Within r2SCAN, Y16Hf8N23F (space group Immm) (no spin) is found to have a calculated density of 8.21 g/cm3, a cohesive energy Ec of 6.72 eV atom⁻¹ and a density of states at the Fermi level of 0.209 per eV per atom.
As measured, LaAl2 (Fd-3m) has a density of 4.74 g/cm³ (X-ray density). Within r2SCAN, LaAl2 (space group P6/mmm) is found to have a calculated density of 4.16 g/cm3, a formation energy with respect to competing phases of 26 meV atom⁻¹, a cohesive energy Ec of 4.22 eV atom⁻¹ and a density of states at the Fermi level of 0.52 per eV per atom.
Within r2SCAN, cubic In2RuLi (space group Fm-3m, No. 225) is found to have a calculated density of 8.30 g/cm3, a formation energy with respect to competing phases of 54 meV atom⁻¹, a cohesive energy Ec of 3.38 eV atom⁻¹ and a density of states at the Fermi level of 0.49 per eV per atom.
Within r2SCAN, cubic Hf3LiAs4 (space group Pm-3m, No. 221) is found to have a calculated density of 8.94 g/cm3, a formation energy with respect to competing phases of 63 meV atom⁻¹, a cohesive energy Ec of 5.03 eV atom⁻¹ and a density of states at the Fermi level of 0.27 per eV per atom.